IrAl in Pm-3m, slip by [001] on (110), under 3% compressive strain along the plane's normal, counting the work against that constant stress; LDA on r2SCAN geometries (remark: not checked against measurements); unstable stacking fault energy (relaxed only along the normal) 2456 mJ/m²
AlAs in F-43m, slip by 1/2[1-10] on (111), in the shuffle set, under 2% tensile biaxial strain in the plane; LDA on r2SCAN geometries (remark: not checked against measurements); unstable stacking fault energy (relaxed only along the normal) 1129 mJ/m²
gallium phosphide (GaP) in #216, glide on (111) with slip vector 1/2[1-10], shuffle set, ε<sub>xx</sub> = ε<sub>yy</sub> = +2% with x and y in the slip plane; LDA on r2SCAN geometries (remark: not checked against measurements); unstable stacking fault energy (relaxed only along the normal) 1474 mJ/m²
indium antimonide (InSb) in #216, glide on (110) with slip vector 1/2[1-10]; DFT-r2SCAN (remark: not checked against measurements); unstable stacking fault energy (also relaxed sideways) 769 mJ/m²; fraction of the slip at the energy's maximum (also relaxed sideways) 0.5
cobalt silicide (CoSi<sub>2</sub>) in #225, glide by [100] on the (001) slip plane, slip between atomic layers 1.30 Å apart, 2% in-plane biaxial tension; PBEsol on r2SCAN geometries (remark: not checked against measurements); unstable stacking fault energy (relaxed only along the normal) 1852 mJ/m²
titanium carbide (TiC) in #225, glide on (110) with slip vector 1/2[1-10], 3% compressive strain normal to the plane, including the work done against the constant normal stress; PBEsol on r2SCAN geometries (remark: not checked against measurements); unstable stacking fault energy (relaxed only along the normal) 3336 mJ/m²
gallium nitride (GaN) in #186, glide on (0001) with slip vector 1/3[2-1-10], shuffle set; HSE06 on r2SCAN geometries (remark: not checked against measurements); unstable stacking fault energy (also relaxed sideways) 2512 mJ/m²
cadmium sulfide (CdS) in #186, glide on (0001) with slip vector 1/3[1-100], glide set, 3% normal compression of the slip plane, enthalpy-type fault energy at the fixed normal stress this strain produces; DFT-r2SCAN (remark: not checked against measurements); unstable stacking fault energy (relaxed only along the normal) 726 mJ/m²; fraction of the slip at the energy's maximum (relaxed only along the normal) 0.5; greatest restoring stress (relaxed only along the normal) 9.99 GPa; fault energy after the whole slip (relaxed only along the normal) 18.5 mJ/m²
C in #227, glide on (111) with slip vector 1/2[1-10], glide-type plane, not shuffle; PBEsol on r2SCAN geometries (remark: not checked against measurements); unstable stacking fault energy (relaxed only along the normal) 14287 mJ/m²
cadmium selenide (CdSe) in #216, glide on (111) with slip vector 1/2[1-10], glide-type plane, not shuffle; LDA on r2SCAN geometries (remark: not checked against measurements); unstable stacking fault energy (relaxed only along the normal) 2084 mJ/m²
AlSb in F-43m, slip by 1/2[1-10] on (111), in the shuffle set; LDA on r2SCAN geometries (remark: not checked against measurements); unstable stacking fault energy (relaxed only along the normal) 847 mJ/m²
zinc oxide (ZnO) in #186, glide on (0001) with slip vector 1/3[1-100], glide set, free-electron concentration of 2×10²⁰ cm⁻³; LDA on r2SCAN geometries (remark: not checked against measurements); unstable stacking fault energy (relaxed only along the normal) 1060 mJ/m²; fault energy after the whole slip (relaxed only along the normal) 50.3 mJ/m²